{"formula": "the gas-phase reaction NBr → N + Br", "xc": "a collision-limit estimate on CCSD(T)//PBE0-D3(BJ)", "remark": "not checked against measurements", "log10 of an upper bound on the high-pressure rate constant in s⁻¹ (200 °C)": -6.6, "log10 of an upper bound on the high-pressure rate constant in s⁻¹ (300 °C)": -2.9, "log10 of an upper bound on the high-pressure rate constant in s⁻¹ (400 °C)": -0.2}
{"formula": "gas-phase reaction Ni(vtms)(CO)3 → Ni(CO)3 + SiMe3(vinyl)", "case": "vtms: vinyltrimethylsilane", "xc": "a collision-limit estimate on PBE0-D3(BJ)", "remark": "not checked against measurements", "log10 of an upper bound on the high-pressure rate constant in s⁻¹ (200 °C)": 10.7, "log10 of an upper bound on the high-pressure rate constant in s⁻¹ (300 °C)": 12.2}
{"formula": "the gas-phase reaction AlEt3(PMe3) → AlEt3 + PMe3", "xc": "a collision-limit estimate on r2SCAN-D4//PBE0-D3(BJ)", "remark": "not checked against measurements", "log10 of an upper bound on the high-pressure rate constant in s⁻¹ (200 °C)": 7.9, "log10 of an upper bound on the high-pressure rate constant in s⁻¹ (300 °C)": 9.8, "log10 of an upper bound on the high-pressure rate constant in s⁻¹ (400 °C)": 11.1}
{"formula": "the gas-phase reaction SnF(OH)3 → Sn(OH)3 + F", "xc": "a collision-limit estimate on r2SCAN-D4//PBE0-D3(BJ)", "remark": "not checked against measurements", "log10 of an upper bound on the high-pressure rate constant in s⁻¹ (200 °C)": -33.9, "log10 of an upper bound on the high-pressure rate constant in s⁻¹ (300 °C)": -25.1, "log10 of an upper bound on the high-pressure rate constant in s⁻¹ (400 °C)": -18.9}
{"formula": "gas-phase reaction PH2(NiPr2) → PH2 + NiPr2", "xc": "a collision-limit estimate on r2SCAN-D4//PBE0-D3(BJ)", "remark": "not checked against measurements", "log10 of an upper bound on the high-pressure rate constant in s⁻¹ (200 °C)": -6.8, "log10 of an upper bound on the high-pressure rate constant in s⁻¹ (300 °C)": -2.3, "log10 of an upper bound on the high-pressure rate constant in s⁻¹ (400 °C)": 0.9}
{"formula": "gas-phase reaction RuCp2 → RuCp + Cp", "xc": "a collision-limit estimate on CCSD(T)//PBE0-D3(BJ)", "remark": "not checked against measurements", "log10 of an upper bound on the high-pressure rate constant in s⁻¹ (200 °C)": -45.3, "log10 of an upper bound on the high-pressure rate constant in s⁻¹ (300 °C)": -33.5, "log10 of an upper bound on the high-pressure rate constant in s⁻¹ (400 °C)": -25.3}
{"formula": "gas-phase reaction GeH3(OEt) → GeH3 + OEt", "xc": "a collision-limit estimate on r2SCAN-D4//PBE0-D3(BJ)", "remark": "not checked against measurements", "log10 of an upper bound on the high-pressure rate constant in s⁻¹ (200 °C)": -18.0, "log10 of an upper bound on the high-pressure rate constant in s⁻¹ (300 °C)": -11.5, "log10 of an upper bound on the high-pressure rate constant in s⁻¹ (400 °C)": -7.0}
{"formula": "the gas-phase reaction GeF2Cl2 → GeF2Cl + Cl", "xc": "a collision-limit estimate on PBE0-D3(BJ)", "remark": "not checked against measurements", "log10 of an upper bound on the high-pressure rate constant in s⁻¹ (200 °C)": -24.2, "log10 of an upper bound on the high-pressure rate constant in s⁻¹ (300 °C)": -17.0, "log10 of an upper bound on the high-pressure rate constant in s⁻¹ (400 °C)": -11.9}
{"formula": "gas-phase reaction HfBr2 → HfBr + Br", "xc": "a collision-limit estimate on r2SCAN-D4//PBE0-D3(BJ)", "remark": "not checked against measurements; spin-orbit coupling is treated only roughly; the program warned about an electronic state", "log10 of an upper bound on the high-pressure rate constant in s⁻¹ (200 °C)": -35.3, "log10 of an upper bound on the high-pressure rate constant in s⁻¹ (300 °C)": -26.3, "log10 of an upper bound on the high-pressure rate constant in s⁻¹ (400 °C)": -20.0}
{"formula": "gas-phase reaction W(OMe)6 → W(OMe)5 + OMe", "xc": "a collision-limit estimate on ωB97M(2)//PBE0-D3(BJ)", "remark": "not checked against measurements", "log10 of an upper bound on the high-pressure rate constant in s⁻¹ (200 °C)": -16.0, "log10 of an upper bound on the high-pressure rate constant in s⁻¹ (300 °C)": -9.7, "log10 of an upper bound on the high-pressure rate constant in s⁻¹ (400 °C)": -5.3}
{"formula": "the gas-phase reaction GaCp3 → GaCp2 + Cp", "xc": "a collision-limit estimate on r2SCAN-D4//PBE0-D3(BJ)", "remark": "not checked against measurements; a species has a lower, rearranged form", "log10 of an upper bound on the high-pressure rate constant in s⁻¹ (200 °C)": -4.8, "log10 of an upper bound on the high-pressure rate constant in s⁻¹ (300 °C)": -0.2, "log10 of an upper bound on the high-pressure rate constant in s⁻¹ (400 °C)": 2.9}
{"formula": "gas-phase reaction SiF3(NiPr2) → SiF3 + NiPr2", "xc": "a collision-limit estimate on ωB97M(2)//PBE0-D3(BJ)", "remark": "not checked against measurements", "log10 of an upper bound on the high-pressure rate constant in s⁻¹ (200 °C)": -28.8, "log10 of an upper bound on the high-pressure rate constant in s⁻¹ (300 °C)": -20.3, "log10 of an upper bound on the high-pressure rate constant in s⁻¹ (400 °C)": -14.3}